Computed values

According to Stillinger-Weber (force field), ordered Cd₀.₂Zn₀.₈S₀.₈Te₀.₂ (space group R3m) has a B0 of 97 GPa. At the HSE06 hybrid DFT level, AuAl₃As₂Se₂ (space group P4̄m2) shows a theoretical minimum direct energy gap of 1.506 eV. At the vdW-DF level, MgScIrCu (space group F4̄3m) shows a ΔEf of -0.59 eV atom⁻¹. At the DFT-LDA level, YPt₂Zn (space group P4/mmm) shows an electronic DOS in a window of about ±0.2 eV centered on the Fermi energy of 0.426 states/eV per atom and an average Fermi velocity of 6.432 10⁵ m/s.